DFT results

CoAsS (#198) by r2SCAN → ρ$_{calc}$ 6.41 g/cm³, energy relative to competing phases 12 meV per atom, cohesive energy (E$_{coh}$) 3.97 eV/atom [measured: density = 6330 kg/m³ (cobaltite)]
Ta3N5 (Cmcm) by r2SCAN+rVV10 → ρ$_{calc}$ 10.00 g/cm³, energy relative to competing phases -71 meV per atom, cohesive energy (E$_{coh}$) 7.44 eV/atom [measured: density = 9.85 g/cm³]
RbCdAs (P63/mmc) by r2SCAN+rVV10 → ρ$_{calc}$ 4.80 g/cm³, energy relative to competing phases 27 meV per atom, cohesive energy (E$_{coh}$) 2.25 eV/atom
K$_2$ReO$_4$ (#139) by r2SCAN → ρ$_{calc}$ 5.35 g/cm³, energy relative to competing phases 38 meV per atom, cohesive energy (E$_{coh}$) 4.87 eV/atom
Sn$_4$SbTe$_2$ (#166) by PBEsol → ρ$_{calc}$ 6.40 g/cm³, energy relative to competing phases 42 meV per atom, density of states at the Fermi level 0.35 per eV per atom
CsRb3InHf2ZrSbO12 (P3m1) by r2SCAN → ρ$_{calc}$ 6.91 g/cm³, energy relative to competing phases 44 meV per atom
Mo$_2$B$_9$P$_{13}$ (#160) by r2SCAN → ρ$_{calc}$ 3.75 g/cm³, cohesive energy (E$_{coh}$) 5.06 eV/atom, density of states at the Fermi level 0.185 per eV per atom
Hg$_2$Nb$_2$O$_7$ pyrochlore by r2SCAN → ρ$_{calc}$ 8.06 g/cm³, energy relative to competing phases -11 meV per atom, cohesive energy (E$_{coh}$) 5.06 eV/atom
Ta2Fe3AlSb (Pnma) by r2SCAN → ρ$_{calc}$ 11.00 g/cm³, cohesive energy (E$_{coh}$) 5.29 eV/atom
NbTe$_2$ (#9) by r2SCAN+D4 → ρ$_{calc}$ 6.98 g/cm³, energy relative to competing phases 16 meV per atom, density of states at the Fermi level 0.41 per eV per atom [measured: NbTe2 (hexagonal): density = 7.62 g/cm³]
Ta$_4$Mo$_3$C$_8$ (#139) by r2SCAN → ρ$_{calc}$ 10.90 g/cm³, energy relative to competing phases 299 meV per atom, cohesive energy (E$_{coh}$) 7.44 eV/atom, density of states at the Fermi level 0.44 per eV per atom
NaNi$_2$CoO$_6$ (#8) by r2SCAN+U+rVV10 → ρ$_{calc}$ 4.42 g/cm³, energy relative to competing phases 13 meV per atom
AcCu2P2 (Pnma), no spin by r2SCAN → ρ$_{calc}$ 7.46 g/cm³, cohesive energy (E$_{coh}$) 4.46 eV/atom, density of states at the Fermi level 0.431 per eV per atom
MnIr$_4$Ga$_3$ (#229) by r2SCAN → ρ$_{calc}$ 15.50 g/cm³, energy relative to competing phases -8 meV per atom, cohesive energy (E$_{coh}$) 5.52 eV/atom, density of states at the Fermi level 0.17 per eV per atom
Sb$_2$P$_3$N$_7$ (#113) by r2SCAN+rVV10 → ρ$_{calc}$ 5.15 g/cm³, cohesive energy (E$_{coh}$) 4.35 eV/atom
SrLaZnTaO$_6$ (#4) by r2SCAN → ρ$_{calc}$ 7.36 g/cm³, energy relative to competing phases -2 meV per atom, cohesive energy (E$_{coh}$) 6.33 eV/atom